Simulation summary

crystal; space group; case; theory; result
Y3SiN; Cmcm; -; SG4; density of states within about 0.2 eV of the Fermi level 0.909 states/eV per atom
VCoGe2; No. 129; -; PBEsol; "density of states within about 0.2 eV of the Fermi level 0.748 states/eV per atom; shear modulus (Hill average) 91.16 GPa; Young's modulus (Hill average) 230.1 GPa; elastic constant C11 265.6 GPa; elastic constant C12 134.5 GPa; elastic constant C13 100.3 GPa"
V3NbMn2; No. 123; -; PBEsol; "density of states within about 0.2 eV of the Fermi level 0.702 states/eV per atom; shear modulus (Hill average) 67.12 GPa; Young's modulus (Hill average) 183.2 GPa; elastic constant C11 393.8 GPa; elastic constant C12 137.0 GPa; elastic constant C13 184.5 GPa"
ScV2Al4; I4/mmm; at 8 GPa; r2SCAN; density of states within about 0.2 eV of the Fermi level 0.465 states/eV per atom
W2Zr3N5; No. 187; -; r2SCAN; density of states within about 0.2 eV of the Fermi level 0.241 states/eV per atom
Co2Ir3Al4; No. 47; -; mBEEF; "density of states within about 0.2 eV of the Fermi level 0.484 states/eV per atom; spin polarisation near the Fermi level -35.96 %; largest spin moment on one atom 2.050 μB"
MgZrPt4Ga2; Amm2; +3% biaxial strain in the (001) plane; r2SCAN+rVV10; density of states within about 0.2 eV of the Fermi level 0.351 states/eV per atom
Mg5NiIn; No. 123; +1.5% biaxial strain in the (001) plane; TPSS; "density of states within about 0.2 eV of the Fermi level 0.401 states/eV per atom; mean in-plane stress, positive in tension 0.876 GPa"
tetragonal LaPt2Ge2; -; -; LAK; density of states within about 0.2 eV of the Fermi level 0.484 states/eV per atom
Cr8Sn; No. 139; on the lattice of Fe8Sn; r2SCAN; density of states within about 0.2 eV of the Fermi level 1.188 states/eV per atom
Ru2CoPt4Cu; No. 123; -0.5% biaxial strain in the (001) plane; PBEsol; "density of states within about 0.2 eV of the Fermi level 1.156 states/eV per atom; spin polarisation near the Fermi level -6.44 %; largest spin moment on one atom 1.819 μB; magnetocrystalline anisotropy per volume (positive for an easy axis) -2.226 MJ/m³; orbital moment of the most magnetic element 0.040 μB; energy relative to the unstrained cell 0.919 meV/atom"
YCoIn5; P4/mmm; -; r2SCAN; density of states within about 0.2 eV of the Fermi level 0.325 states/eV per atom
TiSnPtTe6; No. 8; -1.2% biaxial strain in the (010) plane; r2SCAN+rVV10; "density of states within about 0.2 eV of the Fermi level 0.179 states/eV per atom; energy relative to the unstrained cell 1.643 meV/atom; mean in-plane stress, positive in tension -0.730 GPa"
Hf3Si; No. 63; -; BEEF-vdW; density of states within about 0.2 eV of the Fermi level 0.607 states/eV per atom
MgZr4N5; I4/m; -; HSE06; density of states within about 0.2 eV of the Fermi level 0.183 states/eV per atom
Cu2HgGeSe3Te; No. 8; -; vdW-DF-cx; density of states within about 0.2 eV of the Fermi level 0.050 states/eV per atom